Simulation summary

## Cd2GeAs4 (Pnma)
DFT-r2SCAN results
density: 5.72 g cm⁻³
decomposition energy ΔE_d (compound minus competing phases): 2 meV/atom
crystal binding energy relative to isolated atoms: 2.65 eV/atom

## Ru4Al3B2 (P4/mmm)
DFT-r2SCAN results
density: 7.99 g cm⁻³
decomposition energy ΔE_d (compound minus competing phases): -50 meV/atom
crystal binding energy relative to isolated atoms: 6.01 eV/atom
N(E_F): 0.25 per eV per atom

## stannite-type CuZn2InSe4
DFT-r2SCAN results
density: 5.49 g cm⁻³
decomposition energy ΔE_d (compound minus competing phases): 5 meV/atom
crystal binding energy relative to isolated atoms: 3.12 eV/atom

## PbS (Cmcm, #63)
r2SCAN+rVV10 results
density: 7.70 g cm⁻³
decomposition energy ΔE_d (compound minus competing phases): 19 meV/atom
crystal binding energy relative to isolated atoms: 3.74 eV/atom
experiment: PbS (Fm-3m): cohesive energy 137 kcal/mol, or 2.97 eV per atom; PbS (galena, Fm-3m): density 7.58 g/cm³

## Ca3Cu12FeSn16O48 (Cm)
DFT-HSE06 results
density: 6.68 g cm⁻³
decomposition energy ΔE_d (compound minus competing phases): 43 meV/atom

## Sm2As4O9 (P-1, #2)
PBE0 results
density: 5.24 g cm⁻³
decomposition energy ΔE_d (compound minus competing phases): 9 meV/atom

## Hf15RuO32 (P1)
DFT-r2SCAN results
density: 10.22 g cm⁻³
decomposition energy ΔE_d (compound minus competing phases): 49 meV/atom
crystal binding energy relative to isolated atoms: 7.60 eV/atom

## Cu8HfTi15O40 (P1, #1)
DFT-r2SCAN results
density: 4.99 g cm⁻³
decomposition energy ΔE_d (compound minus competing phases): 69 meV/atom
crystal binding energy relative to isolated atoms: 6.10 eV/atom

## CsCl-type RhIn (Pm-3m, #221)
DFT-r2SCAN results
density: 10.99 g cm⁻³
decomposition energy ΔE_d (compound minus competing phases): -46 meV/atom
crystal binding energy relative to isolated atoms: 4.44 eV/atom
N(E_F): 0.64 per eV per atom

## Sc2TiCo5B2 (P4/mbm, #127)
DFT-r2SCAN results
density: 6.61 g cm⁻³
decomposition energy ΔE_d (compound minus competing phases): 28 meV/atom
crystal binding energy relative to isolated atoms: 5.35 eV/atom
N(E_F): 0.22 per eV per atom

## K2SnSe3 (P-1, #2)
r2SCAN+rVV10 results
density: 3.69 g cm⁻³
decomposition energy ΔE_d (compound minus competing phases): 8 meV/atom
crystal binding energy relative to isolated atoms: 3.28 eV/atom
experiment: density 3.53 g/cm³ (triclinic, single crystal, calculated from X-ray cell)

## Cr5Ge3C (P63/mcm)
r2SCAN+rVV10 results
density: 7.09 g cm⁻³
decomposition energy ΔE_d (compound minus competing phases): 55 meV/atom
crystal binding energy relative to isolated atoms: 4.28 eV/atom
N(E_F): 0.57 per eV per atom

## SrGa2O(BO3)2 (R-3c, #167)
r2SCAN+rVV10 results
density: 3.43 g cm⁻³
decomposition energy ΔE_d (compound minus competing phases): 82 meV/atom
crystal binding energy relative to isolated atoms: 5.93 eV/atom

## MgO2 (Pa-3)
DFT-r2SCAN results
density: 3.31 g cm⁻³
decomposition energy ΔE_d (compound minus competing phases): 121 meV/atom
crystal binding energy relative to isolated atoms: 4.33 eV/atom
experiment: density 3.3 g/cm³, cohesive energy 303.6 kcal/mol (single crystal, atomization enthalpy at 298.15 K)

## OsAl (Pm-3m)
DFT-r2SCAN results
density: 13.42 g cm⁻³
decomposition energy ΔE_d (compound minus competing phases): 28 meV/atom
crystal binding energy relative to isolated atoms: 6.27 eV/atom
N(E_F): 0.62 per eV per atom
experiment: density 13.288 g/cm³ (X-ray)

## ScSbTe3 (P2_1/m, #11)
r2SCAN+rVV10 results
density: 5.72 g cm⁻³
decomposition energy ΔE_d (compound minus competing phases): 12 meV/atom
crystal binding energy relative to isolated atoms: 3.68 eV/atom